DFT results

Task: estimate the HSE06+SOC result for p-type conduction in Cs2LiAl3F12 in R-3m (remark: The holes are so heavy that they may hop rather than move in bands, which the calculation assumes).
Answer: Seebeck coefficient at 600 K (doping 1e+18 per cm³) 902 μV/K, Seebeck coefficient at 600 K (doping 1e+19 per cm³) 703 μV/K, Seebeck coefficient at 600 K (doping 1e+20 per cm³) 505 μV/K and Seebeck coefficient at 600 K (doping 1e+21 per cm³) 307 μV/K

Q: What does r2SCAN+U give for Ba2Fe2Ti4O13 in C2/m?
A: The rms displacement along one axis at 298 K (Ba) is 0.091 Å, the rms displacement along one axis at 298 K (Fe) is 0.069 Å, the rms displacement along one axis at 298 K (Ti) is 0.065 Å and the rms displacement along one axis at 298 K (O) is 0.081 Å.